Simulation summary

## Ge₂N₄W (space group P6₃/mmc)
DFT (r2SCAN) results
E_form: -0.34 eV atom⁻¹

## Ir₂Mo (space group Cmcm)
DFT (r2SCAN) results
E_form: -0.35 eV atom⁻¹